Computed values

formula & space group & system & functional & result \\
\hline
Ir & Fm-3m & randomly placed Ag atoms on Ir sites, 12.0 per 100 lattice sites & r2SCAN on PBEsol geometries & rough share of the projected density of states at the Fermi level (on Ir) 95 %; rough share of the projected density of states at the Fermi level (on Ag) 5 % \\
Al & Fm-3m & randomly placed As atoms on Al sites, 12.0 per 100 lattice sites & r2SCAN on PBEsol geometries & rough share of the projected density of states at the Fermi level (on Al) 77 %; rough share of the projected density of states at the Fermi level (on As) 23 % \\
TiSi2 & Fddd & randomly placed Nb atoms on Ti sites, 2.9 per 100 lattice sites, or 9% of the Ti sites & r2SCAN on PBEsol geometries & rough share of the projected density of states at the Fermi level (on Ti) 77 %; rough share of the projected density of states at the Fermi level (on Si) 18 %; rough share of the projected density of states at the Fermi level (on Nb) 6 % \\
AlNi & Pm-3m & randomly placed Ti atoms on Al sites, 6.1 per 100 lattice sites, or 12% of the Al sites & r2SCAN on PBEsol geometries & rough share of the projected density of states at the Fermi level (on Ni) 81 %; rough share of the projected density of states at the Fermi level (on Al) 6 %; rough share of the projected density of states at the Fermi level (on Ti) 13 % \\